Task: estimate the DFT-PBEsol result for tetragonal Al2RuTa [I4/mmm, no. 139] (on the lattice of TiTaAl2).
Answer: electronic density of states near the Fermi level (within about 0.2 eV) 0.974 states/eV per atom, ⟨vF⟩ 4.043 10⁵ m/s, Drude ħω_p (rms average over x, y and z) 5.539 eV, basal-plane Drude plasma energy ħω_p 5.427 eV, intraband plasma energy for polarisation parallel to the c axis 5.756 eV and mean ρ0 × λ over crystal directions 7.486 10⁻¹⁶ Ω m²

Task: estimate the EAM (force field) result for trigonal Al3CuPt [P3m1, no. 156] (remark: without LO-TO splitting).
Answer: ω_max(Γ) 332 1/cm